Simulation summary

crystal & case & functional & dipole moment function μ(R) at R = 1.3 Å [D] & dipole moment function μ(R) at R = 1.4 Å [D] & dipole moment function μ(R) at R = 1.5 Å [D] & dipole moment function μ(R) at R = 1.6 Å [D] & dipole moment function μ(R) at R = 1.8 Å [D] & dipole moment function μ(R) at R = 2 Å [D] \\
\hline
two-atom system of uncharged Rb and Zr in free space & μ < 0 if Zr is δ−, lowest-energy electronic solution found & scalar-relativistic r2SCAN & -0.20 & -0.26 & -0.46 & -0.85 & -1.78 & -2.83 \\